Computed values

crystal  symmetry  method  result
BaPdPtIn2  P4/nmm  DFT-r2SCAN  Vzz(Ba) 0.75 ×10²¹ V/m²; electric field gradient asymmetry η at the barium nucleus 0.00; abs(CQ) for Ba 4.27 MHz; highest ν_NQR(Ba) 2.14 MHz; Vzz(Pd) 8.50 ×10²¹ V/m²; electric field gradient asymmetry η at the palladium nucleus 0.00
PbBiMnO6  #163  DFT-r2SCAN  Vzz(Pb) -4.20 ×10²¹ V/m²; electric field gradient asymmetry η at the lead nucleus 0.20; Vzz(Bi) 17.6 ×10²¹ V/m²; electric field gradient asymmetry η at the bismuth nucleus 0.12; abs(CQ) for Bi 179 MHz; highest ν_NQR(Bi) 29.9 MHz
Pd12In3Bi  P4/mmm  DFT-r2SCAN  Vzz(Bi) 4.49 ×10²¹ V/m²; electric field gradient asymmetry η at the bismuth nucleus 0.00; abs(CQ) for Bi 45.8 MHz; highest ν_NQR(Bi) 7.63 MHz
La2NiCu5  #63  DFT-r2SCAN  Vzz(Ni) 5.75 ×10²¹ V/m²; electric field gradient asymmetry η at the nickel nucleus 0.58; abs(CQ) for Ni 22.5 MHz; highest ν_NQR(Ni) 11.9 MHz
MgAu4Zn5  C2/m  DFT-r2SCAN  Vzz(Mg) -0.43 ×10²¹ V/m²; electric field gradient asymmetry η at the magnesium nucleus 0.21; abs(CQ) for Mg 2.07 MHz; highest ν_NQR(Mg) 0.615 MHz
La2RhAl3  #166  DFT-r2SCAN  Vzz(Al) 1.30 ×10²¹ V/m²; electric field gradient asymmetry η at the aluminum nucleus 0.34; abs(CQ) for Al 4.62 MHz; highest ν_NQR(Al) 1.36 MHz
VRh3Ga2  #123  DFT-r2SCAN  Vzz(V) 0.93 ×10²¹ V/m²; electric field gradient asymmetry η at the vanadium nucleus 0.18; abs(CQ) for V 1.17 MHz; highest ν_NQR(V) 0.250 MHz; Vzz(Ga) -2.03 ×10²¹ V/m²; electric field gradient asymmetry η at the gallium nucleus 0.02
YAgHg2F8  #97  DFT-r2SCAN  Vzz(Ag) 2.29 ×10²¹ V/m²; electric field gradient asymmetry η at the silver nucleus 0.00; Vzz(Y) -0.88 ×10²¹ V/m²; electric field gradient asymmetry η at the yttrium nucleus 0.00; Vzz(F) 4.16 ×10²¹ V/m²; electric field gradient asymmetry η at the fluorine nucleus 0.55
ZrTi2Ni2Pd2As4  #6  DFT-r2SCAN  Vzz(Zr) -5.18 ×10²¹ V/m²; electric field gradient asymmetry η at the zirconium nucleus 0.86; abs(CQ) for Zr 22.0 MHz; highest ν_NQR(Zr) 5.97 MHz
KFe3(HAsO4)2(AsO4)2  #15  r2SCAN+U  Vzz(K) 1.96 ×10²¹ V/m²; electric field gradient asymmetry η at the potassium nucleus 0.29; abs(CQ) for K 2.85 MHz; highest ν_NQR(K) 1.45 MHz; Vzz(H) 3.69 ×10²¹ V/m²; electric field gradient asymmetry η at the hydrogen nucleus 0.08
ScFeNi2C  P4/mmm  DFT-r2SCAN  Vzz(Sc) 2.01 ×10²¹ V/m²; electric field gradient asymmetry η at the scandium nucleus 0.00; abs(CQ) for Sc 10.7 MHz; highest ν_NQR(Sc) 2.29 MHz; Vzz(Fe) -3.86 ×10²¹ V/m²; electric field gradient asymmetry η at the iron nucleus 0.00
ordered LaTe0.75S0.25  #65  r2SCAN+rVV10  Vzz(S) -0.46 ×10²¹ V/m²; electric field gradient asymmetry η at the sulfur nucleus 0.26; abs(CQ) for S 0.771 MHz; highest ν_NQR(S) 0.390 MHz
Sm3Co3Ga  #63  DFT-r2SCAN  Vzz(Ga) 5.68 ×10²¹ V/m²; electric field gradient asymmetry η at the gallium nucleus 0.89; abs(CQ) for Ga 23.5 MHz; highest ν_NQR(Ga) 13.2 MHz
TcI2F2  #71  r2SCAN+rVV10  Vzz(Tc) -15.5 ×10²¹ V/m²; electric field gradient asymmetry η at the technetium nucleus 0.05; abs(CQ) for Tc 48.5 MHz; highest ν_NQR(Tc) 8.07 MHz; Vzz(F) 10.4 ×10²¹ V/m²; electric field gradient asymmetry η at the fluorine nucleus 0.00
CuCoZrS4  #74  DFT-r2SCAN  Vzz(Cu) -2.98 ×10²¹ V/m²; electric field gradient asymmetry η at the copper nucleus 0.98; abs(CQ) for Cu 15.8 MHz; highest ν_NQR(Cu) 9.10 MHz; Vzz(Co) -1.31 ×10²¹ V/m²; electric field gradient asymmetry η at the cobalt nucleus 0.13
Hf6ON2  #162  DFT-r2SCAN  Vzz(Hf) 6.94 ×10²¹ V/m²; electric field gradient asymmetry η at the hafnium nucleus 0.99; abs(CQ) for Hf 566 MHz; highest ν_NQR(Hf) 108 MHz; Vzz(O) -0.20 ×10²¹ V/m²; electric field gradient asymmetry η at the oxygen nucleus 0.00